With HISS, we obtain for an O vacancy near the interface of SiO2 on the polar faces of 4H-SiC (3.4 Å into the amorphous SiO2 from interface 1, the Si face, (0001), of 4H-SiC against SiO2, at a site bonded to 2 Si, Fermi level at the VBM of 4H-SiC, against O2 molecules) (remark: one site in one model; not checked against measurements) a ΔH_f (q = +2) of 3.76 eV, a ΔH_f (q = +1) of 5.25 eV and a ΔH_f (q = 0) of 6.36 eV.
With RPBE, we obtain for an ordered alloy with Ga on 1 of 8 In sites in InP [F-43m, no. 216] (neutral In7GaP8 cell of symmetry F-43m, in shear on (111) along [11-2], other stresses relaxed) (remark: not checked against measurements; earlier instabilities weren't tested) a τ_ideal (true shear stress, first peak) of 4.55 GPa, a shear strain (engineering) at peak stress of 38.5 % and a change in ideal shear strength relative to the pure host of 3.3 %.
With r2SCAN+rVV10 with HSE06 band edges + a hydrogenic model with r2SCAN's band mass, we obtain for an Al atom occupying a Cd lattice site (Al_Cd) in wurtzite CdSe [P63mc, no. 186] (in the growth that favours it most, with chemical potentials relative to the elements of -0.44 eV for Al and 0 eV for Cd) (remark: not checked against measurements) an energy of formation for net charge 0 with the electron chemical potential at the VBM of 0.21 eV.
Calculations on the reaction cyclo[CH(Si)CHCHCHCH]* → (Cp)* + Si* on Si-terminated PtSi(011) (axes b < a < c) with harmonic transition-state theory on r2SCAN+rVV10//rev-vdW-DF2 (remark: the same calculation in rev-vdW-DF2 missed its lab check on barriers) yield a log10 k_fwd (s⁻¹) at 200 °C of 5.3, a log10 k_fwd (s⁻¹) at 300 °C of 6.9, a log10 k_fwd (s⁻¹) at 400 °C of 8.0 and a 300 °C reverse rate constant per site at unit coverages, log10(k/s⁻¹) of 7.7.
Calculations on Cr on Ga's site in beta-Ga2O3 [C2/m] (charge +1, spin 1, on the Ga site with 6 O at a mean 2.00 Å, about Cs symmetry) with DFT-HSE06 yield a total spin population on the Cr atoms of 2.02 electrons, a total spin population on the Ga atoms of 0.03 electrons and a total spin population on the O atoms of -0.05 electrons.
Calculations on one Cu adatom on Cu(111) with substitutional Mg at x = 0.25 in the first atomic layer with r2SCAN+rVV10 (remark: this method missed its lab check on metal adatoms; the added element's arrangement is assumed) yield an atomic adsorption energy with respect to the isolated atom (negative means binding) of -3.414 eV.
Calculations on a surface Ni atom (bonded to 6 Al and 4 Ni, and to 2 C of the adsorbate; 0.1 Å above the adsorbate-free surface's top heavy atom; one of 2 alike) beside intact adsorbed C2H2 on pristine NiAl(110) (coverage 1.08 per nm²) with RPBE ΔSCF on r2SCAN+rVV10 geometries (remark: its lab check passed, but had no case like this) yield a Ni 2p3/2 core-electron binding energy (CEBE) from E_F on a scale anchored to one measured line of 852.57 eV and a Ni 2p3/2 chemical shift referenced to the substrate's own Ni 2p3/2 line of -0.31 eV.
Calculations on the reaction Hf* + 4 F* + 4 Ga(NMe2)3(g) → Hf vacancy + Hf(NMe2)4(g) + 4 GaF(NMe2)2(g) at a top Hf atom (originally bonded to 5 F and 1 O) on amorphous HfO2 with 6.7×10¹⁴ F atoms/cm² (1.19 nm² cell) with HSE06-D3(BJ)//r2SCAN+rVV10 (remark: r2SCAN+rVV10 missed its lab check on which materials etch; one patch of a glass that a learned potential made; the surface is metastable, as it has a lower form) yield a ΔE_rxn per atom removed (overall reaction) of 5.75 eV.
Calculations on an O atom (neighbours Ga at 1.85 Å (which has 4 O), Zn at 1.99 Å (4 O), In at 2.12 Å (6 O), In at 2.33 Å (5 O)) in amorphous In-Ga-Zn-O (In:Ga:Zn = 2:1:1) (defect-free, quenched sample 5) with DFT-r2SCAN (remark: not checked against measurements; a learned potential made the glass) yield an initial-state O 1s binding energy relative to the average for oxygen in the defect-free film of 0.20 eV.
With ωB97M-V//ωB97X-D3(BJ), we obtain for the addition CrO2Cl2(g) + CH3OH(g) → CrO(CH3O)(OH)Cl2(g) (remark: not checked against measurements) a singlet TS enthalpy relative to isolated reactants (T = 298 K) of 134.1 kJ mol⁻¹.
Calculations on P21/c-phase Hf0.75Zr0.25O2 with an uncompensated oxygen-vacancy concentration of 1.56% of oxygen sites (stress-free, one quasi-random Hf24Zr8O63 cell) with DFT-r2SCAN (remark: not checked against measurements) yield a ⟨ε^S⟩, static relative permittivity of 18.2, an ε_∞ (mean) of 4.78, a lowest principal static κ at fixed strain of 14.9, a second-largest principal static permittivity at constant strain of 18.8 and a highest principal static k value at fixed strain of 20.8.
With r2SCAN+rVV10//rev-vdW-DF2, we obtain for SiF2 on Si-terminated hexagonal MoSi2(10-11) (remark: the same calculation in rev-vdW-DF2 missed its lab check on binding energies) a harmonic Gibbs free energy of adsorption at 10 Pa and 200 °C of -1.27 eV, a harmonic Gibbs free energy of adsorption at 10 Pa and 300 °C of -1.01 eV and a harmonic Gibbs free energy of adsorption at 10 Pa and 400 °C of -0.76 eV.
Calculations on an O atom (bonded to 1 In, 1 Ga and 2 Zn at 1.90 to 2.17 Å) (the higher in coupling of 2 such) in amorphous InGaZnO4 (defect-free, quenched sample 5) with HSE06 on r2SCAN geometries (remark: such values missed their lab check; a learned potential made the glass) yield a nuclear quadrupole coupling constant C_Q of ¹⁷O of -3.03 MHz.
With harmonic transition-state theory on r2SCAN+rVV10//rev-vdW-DF2, we obtain for W(CH3)2* → W(CH2)(CH3)* + H* on W(110) (remark: the same calculation in rev-vdW-DF2 missed its lab check on barriers) a log10 k_fwd (s⁻¹) at 200 °C of 9.7, a log10 k_fwd (s⁻¹) at 300 °C of 10.3, a log10 k_fwd (s⁻¹) at 400 °C of 10.8 and a 300 °C reverse rate constant per site at unit coverages, log10(k/s⁻¹) of 6.4.
Calculations on an O atom (bonded to 2 In and 1 Zn; to 2 In and 2 Zn without the defect; 2.60 Å from the defect) at interstitial H (charge -1; as a hydroxyl; nearest metals Zn at 2.3 Å, Zn at 2.4 Å, In at 2.5 Å, Zn at 2.8 Å and Zn at 3.1 Å) in amorphous In-Ga-Zn-O (In:Ga:Zn = 1:1:2) with LAK on r2SCAN geometries (remark: such values missed their lab check; a learned potential made the glass; metals trap two of the electrons, and in HSE06 such forms are almost never as stable as charge +1; the sign means little, as η is near 1) yield a nuclear quadrupole coupling constant C_Q of ¹⁷O of -3.44 MHz.
With r2SCAN+rVV10//rev-vdW-DF2, we obtain for SiH3Cl adsorbed on Ni/Si-terminated NiSi(111) (remark: the same calculation in rev-vdW-DF2 missed its lab check on binding energies) a harmonic Gibbs free energy of adsorption at 10 Pa and 200 °C of 0.70 eV, a harmonic Gibbs free energy of adsorption at 10 Pa and 300 °C of 0.91 eV and a harmonic Gibbs free energy of adsorption at 10 Pa and 400 °C of 1.12 eV.
Calculations on an H atom (neighbours In at 1.79 Å (which has 4 O), In at 2.29 Å (5 O); nearest O at 2.93 and 2.99 Å) at an O vacancy holding one H (charge +1; as H on metal; the missing O was bonded to 2 In and 1 Zn; nearest metals In at 2.0 Å, Zn at 2.1 Å, In at 2.2 Å, In at 3.1 Å and Zn at 3.7 Å) in non-crystalline In-Zn oxide of metal composition In:Zn = 1:1 with HSE06 on r2SCAN geometries (remark: such values missed their lab check, which had only other elements; a learned potential made the glass) yield a C_Q(²H) of 0.059 MHz and a η_Q of 0.14.
With RPBE, we obtain for LuPdAl [P-62m, no. 189] (remark: not checked against measurements; the lattice has imaginary phonons at 295 K in one or more functionals) a total Fermi surface area, summed over both spins of 23.5 Å⁻², a ⟨v_F⟩ of 5.25 ×10⁵ m/s and a density of states at the Fermi level of 0.618 states/(eV atom).
Calculations on gaseous SeF3 (name: selenium trifluoride) with CCSD(T)//ωB97X-D3(BJ) (remark: not checked against measurements) yield a vertical IE of 11.13 eV, an IP_ad of 8.65 eV, an EA_v of 2.67 eV and a VDE (anion) of 3.57 eV.
With PBE0-D3(BJ)/SMD//B3LYP-D4, we obtain for the aqueous cleavage of the B-O bond of B(OH)2-OSi(OH)3 (a cluster model of borosilicate glass) by HF with acetic acid (3 further explicit waters, etchant at 1 mol/L, its parts already together, associative path) (remark: this method missed its lab check) a ΔG(separated reactants → reactant complex) at 25 °C of 8.8 kJ mol⁻¹, a first transition-state free energy referenced to the reactants at infinite separation (boron–fluorine bond formation, 25 °C) of 40.6 kJ mol⁻¹, a G(first intermediate, adduct) − G(separated reactants) at 25 °C of 19.9 kJ mol⁻¹, a free energy of intermediate 2 (an adduct) with respect to the isolated reactants at 25 °C of 5.1 kJ mol⁻¹, a Gibbs free energy change at 25 °C from the separated reactants to the third transition state (2 H transfers) of 18.2 kJ mol⁻¹ and a free energy of adduct intermediate IM3 with respect to the isolated reactants at 25 °C of 24.5 kJ mol⁻¹.
Calculations on the aqueous oxidation of the Si-H bond of Si(SiH3)(NH2)(OH)-H (a cluster model of silicon with nitrogen) by HO2⁻ (3 further explicit waters, etchant at 1 mol/L, an alternative to the lowest path found, multistep oxidation) with r2SCAN-D4/SMD//B3LYP-D4 (remark: this method missed its lab check; rough, as a constrained structure stands in for a saddle) yield a Δ‡G at 25 °C (greatest increase from the reactants or any preceding local minimum) of 61.0 kJ mol⁻¹.
Calculations on an O atom (bonded to C, and to Si of the surface) of intact adsorbed acetone on bare CoSi2(111) slab whose topmost trilayer is Si–Co–Si (coverage 0.91 per nm²) with RPBE ΔSCF on r2SCAN+rVV10 geometries (remark: not checked against measurements; a bond of the surface opens) yield a core-level O 1s binding-energy shift (relative to O bonded to C in gaseous acetone, after adding the adsorbate-free surface's work function) of -2.02 eV.
Calculations on gas-phase IrCl3 fragmenting into IrCl2 and atomic chlorine with ωB97M-V//ωB97X-D3(BJ) (remark: not checked against measurements) yield a D_0 of 2.34 eV.
Calculations on Sc in place of Al paired with Sc in place of Al at the 180° domain wall on (21-30) in wurtzite AlN (an IDB* with a kink every 2½ cells, whose step moves those kinks, charge 0, defect at (0.333, 0.667, 0) and (-0.667, 0.667, 0) of the non-polar parent's cell, one defect per 82 Å² of wall) with PBEsol on r2SCAN+rVV10 geometries (remark: not checked against measurements) yield a defect binding energy at the domain wall, where positive values favour binding of 0.099 eV and a defect energy offset between the two domains, magnitude of 0.001 eV.